AgNi3Si6 (R-3m, No. 166) by r2SCAN -> modulus of elasticity in shear 68.9 GPa, Young's modulus of elasticity 179 GPa, Poisson's ratio (μ) 0.30, density 5.44 g/cc, bulk modulus of elasticity 147 GPa, universal anisotropic index 0.71